Calculated properties

Compound & Space group & System & Functional & Remark & Result \\
\hline
Ni4Co5Rh & P1, #1 & copper on the nickel site (Cu_{Ni}) (site 2 of 4), 1 in every 12 substituted & PBEsol & - & density of states within about 0.4 eV of the Fermi level 1.215 states/eV per atom; spin polarisation near the Fermi level -50.66 %; net spin moment of the cell 33.99 μB; largest spin moment on one atom 1.741 μB \\
NiRuW2 & - & film with its surfaces parallel to the (100) planes, thickness ≈ 8 Å, indexed as {110} in the underlying tetragonal cell, Co substituted for the outermost Ni & PBEsol & - & work function 4.74 eV \\
ZnCu6O8 & Fm-3m, #225 & magnesium on the zinc site (Mg_{Zn}), 1 in every 4 substituted & N12 & doubtful: it includes the strain energy of another functional's geometry & substitution energy -2.75 eV \\
AlCuTi & I4mm, #107 & neutral vacant titanium site (Va_{Ti}), 27-atom supercell, elemental reference states & SG4 & - & formation energy 2.54 eV \\
Al3ZnSc3Ge2 (10-10) & P-62m, #189 & slab thickness = 5.9 Å & HSE06 & - & density of states within about 0.2 eV of the Fermi level 0.288 states/eV per atom \\
Ba4PBiO & I4mm, #107 & - & r2SCAN & - & calculated widest gap near the Fermi level 0.896 eV; calculated gap between filled and empty levels 0.896 eV \\
MoKCs2BrCl5 & I4mm, #107 & - & HSE06 & - & density 3.268 g/cm³; mean distance to the nearest neighbour 2.796 Å; lattice constant a 7.723 Å; lattice constant c 11.21 Å; mean distance from Br to its nearest neighbour 2.605 Å; mean distance from Cl to its nearest neighbour 2.448 Å \\
TlLi2AsS4 & I-42m, #121 & - & r²SCAN+SOC & doubtful: it includes the strain energy of another functional's geometry & formation energy -0.76 eV per atom \\
Ba2SiO4 & P21/m & (010) surface, 14.2 Å film & r2SCAN & - & surface energy 0.64 J/m² \\
Mg2CdHgSe4 & Cm & (010) surface, 4.3 Å film & PBEsol & - & surface energy 0.32 J/m² \\
Y6PAs5 & C2/m, #12 & neutral vacant arsenic site (Va_{As}) (site 1 of 3), calculated in a cell of 36 atoms & HSE06 & - & density of states within about 0.4 eV of the Fermi level 0.141 states/eV per atom \\
Mg4Pd3Au & R-3m & - & r2SCAN & - & density of states within about 0.4 eV of the Fermi level 0.336 states/eV per atom \\